| crystal | symmetry | system | method | remark | CBM effective mass [m_e] |
|---|---|---|---|---|---|
| wurtsalt ZnZrN2 | - | - | r2SCAN meta-GGA | doubtful | 1.81 |
| trigonal BaRhO6I | P312 | - | r2SCAN meta-GGA | doubtful: two programs disagree under PBEsol | 1.25 |
| tetragonal CsNaBr2 | P4/nmm | (001)-plane biaxial strain: +1.5%, cell clamped out of plane | DFT (PBEsol) | - | 0.36 |
| K2MoOCl5 | I4mm | - | r2SCAN meta-GGA | doubtful | 1.97 |
| rhombohedral MgAl2O4 | R3m | uniaxially strained by -1.2% along [11-20] | r2SCAN meta-GGA | - | 0.43 |
| monoclinic C10H6O6 | C2/c | under 1.5 GPa pressure | r2SCAN+D3(BJ) | - | 2.63 |
| rhombohedral Hg3Ga2O6 | R-3c | - | TASK | - | 0.66 |
| orthorhombic AlGaS2Te | Pmm2 | - | r2SCAN meta-GGA | doubtful | 0.53 |
| Na5BiO5 | C2/m | - | TASK | - | 0.67 |
| rhombohedral In2MoWN6 | R3 | - | r2SCAN meta-GGA | - | 0.92 |
| AlGaS2 | Cm | on the lattice of AlGaSe2 | TASK | doubtful | 0.58 |
| monoclinic IrAuS4 | P2/m | biaxially strained by +1.5% in the (001) plane | TASK | - | 0.52 |
| trigonal Cs6OSe2 | P-3m1 | under 0.5 GPa pressure | HSE06 hybrid DFT | - | 0.33 |
| triclinic C4H9NO2Te | P-1 | - | r2SCAN+D3(BJ) | - | 1.70 |
| Al5P2Sb3 | Imm2 | - | r2SCAN meta-GGA | - | 0.36 |
| cubic Li2MoO4 | Fd-3m | - | HSE06 hybrid DFT | - | 2.23 |
| CN6O | Pnma | - | r2SCAN+D3(BJ) | doubtful | 3.07 |
| Li2MgSnSe4 | I-4 | - | rSCAN | - | 0.34 |
| Pb2CdSnTe4 | R-3m | - | HISS | - | 0.13 |
| CHCl3 | P63 | at 3 GPa | optPBE-vdW | - | 1.44 |
| rhombohedral Ba2ScBiO6 | R-3 | - | TPSS | doubtful | 0.55 |
| Mg2LiAlTe4 | I-42m | - | rSCAN | - | 0.42 |
| tetragonal MgTiO3 | P4mm | - | DFT-LDA | doubtful | 0.94 |
| tetragonal Pb2ScO3F | P4/nmm | - | DFT (PBEsol) | - | 0.45 |
| orthorhombic C7BrF4N | Pna2_1 | under 4 GPa pressure | HSE06+D3 | - | 2.57 |
| tetragonal Cs2InH5 | P4/mmm | uniaxially strained by +2% along [110] | DFT (PBEsol) | - | 0.39 |
| orthorhombic Mg5BeNiS8 | Immm | - | DFT (PBEsol) | doubtful: the gap is so narrow that the bands may be inverted | 0.48 |
| hexagonal LiICl2 | P6_3/mmc | under 1 GPa pressure | N12-SX | - | 0.54 |
| BaSrYSbO6 | I-4 | - | HSE06 hybrid DFT | - | 0.40 |
| monoclinic CH7N3O3 | P2_1/c | - | DFT-LDA | doubtful | 8.88 |
| monoclinic HgCd4Te5 | Cm | cell parameters taken from HgZn4Te5 | DFT (PBEsol) | - | 0.05 |
| trigonal AgGaS2 | P3m1 | uniaxially strained by +3% along [11-20] | HISS | doubtful: the cells may differ in a second way, such as a distortion that only some of them made, so their differences needn't come from the stated change | 0.43 |